Computed values

HSE06 predicts that a C vacancy with added 2 H near the interface of nitrided SiO2 on the polar faces of 4H-SiC (3.8 Å inside 4H-SiC at interface 1 with nitrided SiO2 (Si face, (0001))) (remark: one site in one model) has a total spin moment in charge state 0 of 0.00 μB.
HSE06 gives oxygen interstitial near the interface between orthorhombic HfO2(100) and amorphous SiO2 (5.6 Å into the orthorhombic HfO2 from interface 2, bonded to 3 Hf + 1 O at charge 0, bonded to 3 Hf at charge -2) (remark: one site in one model) a total spin moment in charge state -1 of 1 μB, a d(O–Hf), shortest bond of the O atom, q = -1 of 2.054 Å, an IAO atomic charge of O for the defect in charge state -1 of -0.62 e and a maximum on-site spin moment from Hirshfeld partitioning, on O, charge state -1 of 0.48 μB.